First-principles data

| Compound | Space group | Functional | Result |
|---|---|---|---|
| Fe2 Ge1 O9 Sr3 | P-3m1 | r2SCAN+U | average net Bader charge per Sr atom 1.63 e; average net Bader charge per Fe atom 1.97 e; average net Bader charge per Ge atom 2.54 e; average net Bader charge per O atom -1.26 e |
| Mn1 Nb4 Si3 | I4/mcm | r²SCAN | average net Bader charge per Nb atom 0.80 e; average net Bader charge per Mn atom 0.30 e; average net Bader charge per Si atom -1.17 e |
| In3 Sc2 | Fdd2 | r²SCAN | average net Bader charge per Sc atom 1.39 e; average net Bader charge per In atom -0.93 e |
| HfNi4Ga | F-43m | r²SCAN | average net Bader charge per Hf atom 1.66 e; average net Bader charge per Ni atom -0.45 e; average net Bader charge per Ga atom 0.14 e |